At the PBEsol level, a (101) slab of Hf3PdRu2 (~12 Å slab cut parallel to {310} of the cubic parent structure, with Fe occupying the outermost Ru sites) shows an average nearest-neighbour interatomic distance of 2.664 Å, a thickness t measured between outermost atomic centres of 10.69 Å and a substituent–host nearest-neighbor distance in the film of 2.466 Å.
According to SCAN+rVV10, Co6NbTa6 in R-3m has a density of states within about 0.4 eV of the Fermi energy of 0.942 states/eV per atom.
At the LDA level, the (1 0 0) face of Cu2InSc2 in P4/mbm (14.3-Å-thick slab) shows a density of states within about 0.2 eV of the Fermi energy of 0.894 states/eV per atom.
At the PBEsol level, the (010) surface of PbN3Br in Pnma (8.4 Å film) shows a computed min. direct gap of 2.753 eV.
At the r²SCAN level, the (11-20) face of AlAs3GaIn in P3m1 (10.3-Å-thick slab) shows an ionization energy of 5.28 eV.
According to r²SCAN, the (100) surface of VIr8Ni2 in C2/m (6.5 Å film) has an average nearest-neighbour interatomic distance of 2.542 Å, a geometric slab thickness excluding atomic radii of 5.482 Å and a minimum atomic pair distance r_min of 2.499 Å.
At the HSE06 level, ordered Rb2.5K1.5ThSe4 in P1 shows an atomic volume of 39.7 Å3/atom.
At the PBEsol level, a (001) slab of Hf2Sn (thickness ≈ 14 Å) shows a density of states within about 0.2 eV of the Fermi energy of 1.192 states/eV per atom.
According to PBEsol, a Zn-on-Pd substitution (Zn_Pd) (site 2 of 4) in Mn2Pd9Y in P4/mmm (1 in every 18 substituted) (remark: not the ground state) has a lattice parameter a of 3.918 Å, a length of lattice vector c of 11.77 Å, an average of the 12 shortest interatomic distances from the doping site of 2.731 Å and a relative variation of the volume per atom of -0.381 %.
At the PBEsol level, the (10-10) face of Au3CuPd2Sn6 in P-3m1 (3.6-Å-thick slab) shows a density of states within about 0.2 eV of the Fermi energy of 0.624 states/eV per atom.
At the r²SCAN level, CaCuMg in P31m shows a density of states within about 0.4 eV of the Fermi energy of 0.572 states/eV per atom.
At the r²SCAN level, a neutral vacant Al site (Vac_Al) (8-fold site) in Al3Cu2Ir2Ru3 in P-1 (30 atoms/cell) shows a density of states within about 0.4 eV of the Fermi energy of 0.945 states/eV per atom.
According to EAM (force field), the (1 1 0) face of Cu2Pt3W in P4/mmm (3.9-Å-thick slab) has a surface energy per unit area of 2.39 J/m2.
According to N12, the (10-10) surface of NiIn6Bi2 in P-62m (13.8 Å film) has a work function Φ of 3.80 eV.
At the PET-MAD-S 1.6+D3(BJ) (machine-learned potential) level, Te substituting for As (site 2 of 3) in Ga4AlP2As3 in Imm2 (1 in 15) shows a substitutional energy of 0.39 eV.
According to PBEsol+DMFT, Zr2MnPt9 in P4/mmm has a largest screened d-shell local moment in the paramagnetic phase of 4.221 μB and a maximum short-time (τ = 0) d-shell moment of 4.292 μB.
At the HISS level, Sc5As4Se in I4/m shows a density of states within about 0.4 eV of the Fermi energy of 0.191 states/eV per atom.
According to LDA, the (1 0 0) face of wurtzite-derived Mg2N3Sb (15.4-Å-thick slab) has an ionization energy of 5.25 eV.
At the HSE06 level, a neutral vacant Ir site (Vac_Ir) (site 1 of 2) in CoIr2Ru in I-4m2 (32 atoms/cell) shows a density of states within about 0.4 eV of the Fermi energy of 0.595 states/eV per atom, a spin polarization ratio near the Fermi energy of -8.94 %, a total magnetic moment per cell of 29.49 μB and a maximum atom-resolved spin moment of 2.295 μB.
At the r²SCAN level, a neutral vacant W site (Vac_W) in Ir9NiW2 in P4/mmm (48 atoms/cell) shows a density of states within about 0.4 eV of the Fermi energy of 0.812 states/eV per atom.
At the PBEsol level, the (1 1 0) face of AlCr2Fe in F-43m (4.0-Å-thick slab) (remark: doubtful) shows a magnetic moment of 0.52 μB per atom.
At the HSE06 level, a (11-20) slab of CuPY (approximately 8 Å thick, indexed in the ordered unit cell, with Au on the outermost Cu sites) shows a work function Φ of 4.50 eV.
At the HSE06 level, a neutral O interstitial in Ga6NP5 in C222 (24-atom cell) shows a computed largest energy gap near the Fermi level of 1.732 eV and a computed electronic gap between occupied and empty levels of 1.732 eV.
At the PBEsol level, AgCl6Rb2Rh in P-3m1 shows a hole effective mass (harmonic mean over directions) of 2.173 m_0, a shear modulus (VRH average) of 5.22 GPa, an E_VRH of 13.73 GPa, a C11 of 26.60 GPa and a C12 of 8.70 GPa.